DFT results

Task: estimate the r2SCAN meta-GGA result for Co11Ni2Pd3 [Pm-3m].
Answer: maximum on-site magnetic moment 2.13 μ_B, magnetic polarization J 1.48 T and modulus of the electron spin polarization P(EF) 66 %

Task: estimate the r2SCAN meta-GGA result for Sc2TaWFe8 [P3m1].
Answer: formation energy -0.03 eV atom⁻¹

Task: estimate the r2SCAN+U result for hexagonal BaCr2ReO6 [P6_322] (remark: the magnetic order is undecided).
Answer: net spin moment 0.00 μB/atom

Task: estimate the r2SCAN+rVV10 result for hexagonal CoTiW2S6 [P6_3].
Answer: net spin moment 0.00 μB/atom

Q: What does r2SCAN meta-GGA give for TlGeSe3 [Cc]?
A: The volume per atom is 30.8 Å^3/atom.

Q: What does r2SCAN meta-GGA give for rhombohedral Mn2Fe2Co [R3m]?
A: The maximum on-site magnetic moment is 3.26 μ_B, the magnetic polarization J is 0.00 T and the modulus of the electron spin polarization P(EF) is 0.00 %.

Q: What does r2SCAN+rVV10 give for orthorhombic AgCu2Se2 [Pmma]?
A: The density ρ is 7.00 g/cm^3, the cohesive energy Ec is 3.49 eV atom⁻¹ and the DOS(EF) is 0.448 per eV per atom.

Task: estimate the r2SCAN meta-GGA result for monoclinic Ga5RuO4 [P2_1/m].
Answer: formation energy -1.44 eV atom⁻¹